[r²SCAN with HSE06 band edges] amorphous alumina with a largely disordered zinc overlayer, with 4.5 O/nm² at the interface (remark: a learned potential made the glass; doubtful): p-type SBH = 3.836 eV